First-principles data

Task: estimate the PW91 result for Ag (#225) (remark: doubtful).
Answer: electronic density of states near the Fermi level (within about 0.4 eV) 0.272 states/eV per atom

Task: estimate the PBE result for LuSbPNF2 (Pmm2) (1 + 1 superlattice) (remark: doubtful).
Answer: electronic density of states near the Fermi level (within about 0.4 eV) 0.220 states/eV per atom

Task: estimate the PBE result for TaWSe4 (P-6m2).
Answer: electronic density of states near the Fermi level (within about 0.4 eV) 0.362 states/eV per atom

Q: What does vdW-DF-cx give for rock-salt HfC?
A: The electronic density of states near the Fermi level (within about 0.4 eV) is 0.151 states/eV per atom.

Task: estimate the WC result for TiRuNiAl (#99).
Answer: electronic density of states near the Fermi level (within about 0.4 eV) 0.460 states/eV per atom

Task: estimate the PBEsol result for PdPtAu<sub>2</sub> (#187) (superlattice with 3/3 periodicity) (remark: doubtful).
Answer: electronic density of states near the Fermi level (within about 0.4 eV) 0.652 states/eV per atom

Q: What does SCAN give for ordered PdGe<sub>0.5</sub>Si<sub>0.5</sub> (#31)?
A: The electronic density of states near the Fermi level (within about 0.4 eV) is 0.264 states/eV per atom.

Q: What does PBEsol give for PtPdSi<sub>2</sub> (#26)?
A: The electronic density of states near the Fermi level (within about 0.4 eV) is 0.266 states/eV per atom.

Q: What does LDA+U give for rutile VO<sub>2</sub>?
A: The electronic density of states near the Fermi level (within about 0.4 eV) is 0.547 states/eV per atom, the electron spin polarization in an energy window around E<sub>F</sub> is 100 % and the largest local spin magnetic moment μ<sub>spin</sub> is 1.147 μ_B.

Task: estimate the PBEsol result for CoPtCu (#44) (remark: doubtful: the average over energy may be far from the value at the Fermi level itself, and can even change the other way).
Answer: electronic density of states near the Fermi level (within about 0.4 eV) 1.009 states/eV per atom

Q: What does LDA give for Ti<sub>2</sub>CuRuNi<sub>2</sub>Al<sub>2</sub> (#99) (superlattice with 2/2 periodicity)?
A: The electronic density of states near the Fermi level (within about 0.4 eV) is 0.637 states/eV per atom and the largest local spin magnetic moment μ<sub>spin</sub> is 0.001 μ_B.

Task: estimate the PBE+D3(BJ) result for NbWS<sub>2</sub>Te<sub>2</sub> (#160) (superlattice with 2/2 periodicity) (remark: doubtful).
Answer: electronic density of states near the Fermi level (within about 0.4 eV) 0.441 states/eV per atom

Q: What does PBEsol give for AgAu (#123) (superlattice with 3/3 periodicity) (remark: doubtful: the k-mesh, or the interpolation on it, may be too coarse)?
A: The electronic density of states near the Fermi level (within about 0.4 eV) is 0.287 states/eV per atom.

Task: estimate the r²SCAN result for Th<sub>2</sub>P<sub>2</sub>SeS (#99) (superlattice with 1/1 periodicity) (remark: doubtful: the cells may differ in a second way, such as a distortion that only some of them made, so their differences needn't come from the stated change).
Answer: electronic density of states near the Fermi level (within about 0.4 eV) 0.283 states/eV per atom

Task: estimate the revTPSS result for Mn₂Ni₂SSeTe₂ (P3m1, trigonal) (2:2 superlattice) (remark: doubtful).
Answer: electronic density of states near the Fermi level (within about 0.4 eV) 0.414 states/eV per atom, electron spin polarization in an energy window around E<sub>F</sub> 38.94 % and largest local spin magnetic moment μ<sub>spin</sub> 3.924 μ_B

Q: What does PBEsol give for Nb<sub>3</sub>Hg (#223)?
A: The electronic density of states near the Fermi level (within about 0.4 eV) is 1.278 states/eV per atom.

Q: What does PBEsol give for Mg<sub>3</sub>Sb<sub>2</sub>As<sub>2</sub>P<sub>2</sub> (#111) (superlattice with 2/2 periodicity)?
A: The electronic density of states near the Fermi level (within about 0.4 eV) is 0.272 states/eV per atom.

Task: estimate the PBE result for TiSe (#62) (remark: doubtful: the average over energy may be far from the value at the Fermi level itself, and can even change the other way).
Answer: electronic density of states near the Fermi level (within about 0.4 eV) 0.616 states/eV per atom

Q: What does LDA give for WVS₂Te₂ (P3m1, #156)?
A: The electronic density of states near the Fermi level (within about 0.4 eV) is 0.405 states/eV per atom, the electron spin polarization in an energy window around E<sub>F</sub> is -17.73 % and the largest local spin magnetic moment μ<sub>spin</sub> is 0.512 μ_B.

Task: estimate the r²SCAN result for Au3CuSb4 (P2/m).
Answer: electronic density of states near the Fermi level (within about 0.4 eV) 0.411 states/eV per atom

Task: estimate the rSCAN result for TiMoSiGe (#156) (superlattice with 1/1 periodicity).
Answer: electronic density of states near the Fermi level (within about 0.4 eV) 0.572 states/eV per atom

Task: estimate the LDA result for FeCoPdNi (Pmmm).
Answer: electronic density of states near the Fermi level (within about 0.4 eV) 0.889 states/eV per atom, electron spin polarization in an energy window around E<sub>F</sub> -50.27 % and largest local spin magnetic moment μ<sub>spin</sub> 2.744 μ_B

Task: estimate the PBE result for orthorhombic PtSi (#62).
Answer: electronic density of states near the Fermi level (within about 0.4 eV) 0.235 states/eV per atom

Q: What does PBE give for PtPdTe2Se2 (P2/m) (1 + 1 superlattice)?
A: The electronic density of states near the Fermi level (within about 0.4 eV) is 0.403 states/eV per atom.

Task: estimate the SCAN result for VWSi2C4 (P3m1) (1 + 1 superlattice).
Answer: electronic density of states near the Fermi level (within about 0.4 eV) 0.419 states/eV per atom

Q: What does PBE give for CaLa (#123) (superlattice with 1/1 periodicity)?
A: The electronic density of states near the Fermi level (within about 0.4 eV) is 1.708 states/eV per atom.

Q: What does WC give for Fe<sub>4</sub>Co (#87)?
A: The electronic density of states near the Fermi level (within about 0.4 eV) is 0.830 states/eV per atom, the electron spin polarization in an energy window around E<sub>F</sub> is 12.30 % and the largest local spin magnetic moment μ<sub>spin</sub> is 2.413 μ_B.

Q: What does GFN1-xTB (tight binding) give for NbWSe<sub>2</sub>S<sub>2</sub> (#156) (superlattice with 4/4 periodicity)?
A: The electronic density of states near the Fermi level (within about 0.4 eV) is 0.558 states/eV per atom.

Q: What does r²SCAN give for Li<sub>2</sub>CuAgF<sub>4</sub> (#187) (superlattice with 1/1 periodicity)?
A: The electronic density of states near the Fermi level (within about 0.4 eV) is 0.233 states/eV per atom.

Q: What does optB88-vdW give for Be<sub>2</sub>YNbSiGe (#156) (superlattice with 1/1 periodicity)?
A: The electronic density of states near the Fermi level (within about 0.4 eV) is 0.253 states/eV per atom.

Task: estimate the r²SCAN+rVV10 result for Li<sub>2</sub>TaNbN<sub>2</sub>Cl<sub>2</sub> (#187) (superlattice with 1/1 periodicity) (remark: doubtful).
Answer: electronic density of states near the Fermi level (within about 0.4 eV) 0.393 states/eV per atom

Q: What does PBEsol give for Ru<sub>2</sub>Co<sub>2</sub>Zn<sub>2</sub>SiGe (#115) (superlattice with 1/1 periodicity)?
A: The electronic density of states near the Fermi level (within about 0.4 eV) is 0.462 states/eV per atom.